Formula  System  Theory  Remark  Result
gaseous OsS3  name: osmium trisulfide  binary-encounter-Bethe (BEB) theory on G0W0 levels//ωB97X-D3(BJ)  not checked against measurements  total electron ionization cross section at 10 eV 0.105 Å²; total electron ionization cross section at 12 eV 1.30 Å²; total electron ionization cross section at 15 eV 4.12 Å²; total electron ionization cross section at 20 eV 8.30 Å²; total electron ionization cross section at 30 eV 13.4 Å²; total electron ionization cross section at 50 eV 16.7 Å²
gaseous V(OH)4  name: tetrahydroxovanadium  binary-encounter-Bethe (BEB) theory on Hartree-Fock orbitals with an ωB97M-V threshold  not checked against measurements; its ionization threshold is unsure  total electron ionization cross section at 10 eV 0.0520 Å²; total electron ionization cross section at 12 eV 0.147 Å²
gaseous Ti(vinyl)(NMe2)3  name: tris(dimethylamido)(vinyl)titanium  binary-encounter-Bethe (BEB) theory on G0W0 levels//ωB97X-D3(BJ)  not checked against measurements  total electron ionization cross section at 10 eV 1.09 Å²; total electron ionization cross section at 12 eV 2.92 Å²; total electron ionization cross section at 15 eV 6.55 Å²; total electron ionization cross section at 20 eV 14.6 Å²; total electron ionization cross section at 30 eV 25.9 Å²; total electron ionization cross section at 50 eV 34.8 Å²
gaseous SiH2Cl  name: chlorosilyl radical  binary-encounter-Bethe (BEB) theory on G0W0 levels//ωB97X-D3(BJ)  not checked against measurements  total electron ionization cross section at 10 eV 0.118 Å²; total electron ionization cross section at 12 eV 0.372 Å²; total electron ionization cross section at 15 eV 1.38 Å²; total electron ionization cross section at 20 eV 3.38 Å²; total electron ionization cross section at 30 eV 5.94 Å²; total electron ionization cross section at 50 eV 7.62 Å²
gaseous RhOI2  name: diiodooxorhodium  binary-encounter-Bethe (BEB) theory on G0W0 levels//ωB97X-D3(BJ)  not checked against measurements  total electron ionization cross section at 10 eV 0.127 Å²; total electron ionization cross section at 12 eV 1.53 Å²; total electron ionization cross section at 15 eV 4.34 Å²; total electron ionization cross section at 20 eV 8.38 Å²; total electron ionization cross section at 30 eV 13.4 Å²; total electron ionization cross section at 50 eV 16.8 Å²
gaseous Fe(CO)3(PF3)  name: tricarbonyl(trifluorophosphine)iron  binary-encounter-Bethe (BEB) theory on Hartree-Fock orbitals with an ωB97M-V threshold  not checked against measurements; its ionization threshold is unsure; a ground state's spin is unsure  total electron ionization cross section at 10 eV 0.394 Å²; total electron ionization cross section at 12 eV 0.832 Å²; total electron ionization cross section at 15 eV 1.43 Å²; total electron ionization cross section at 20 eV 2.88 Å²; total electron ionization cross section at 30 eV 7.31 Å²; total electron ionization cross section at 50 eV 12.3 Å²
gaseous ZnH(iPr)  name: hydrido(isopropyl)zinc  binary-encounter-Bethe (BEB) theory on G0W0 levels//ωB97X-D3(BJ)  not checked against measurements  total electron ionization cross section at 10 eV 0.148 Å²; total electron ionization cross section at 12 eV 0.520 Å²; total electron ionization cross section at 15 eV 1.88 Å²; total electron ionization cross section at 20 eV 4.62 Å²; total electron ionization cross section at 30 eV 8.55 Å²; total electron ionization cross section at 50 eV 11.7 Å²
gaseous CoS  name: cobalt monosulfide  binary-encounter-Bethe (BEB) theory on Hartree-Fock orbitals with an ωB97M-V threshold  not checked against measurements  total electron ionization cross section at 10 eV 0.433 Å²; total electron ionization cross section at 12 eV 1.35 Å²; total electron ionization cross section at 15 eV 2.60 Å²; total electron ionization cross section at 20 eV 4.22 Å²; total electron ionization cross section at 30 eV 6.17 Å²; total electron ionization cross section at 50 eV 7.54 Å²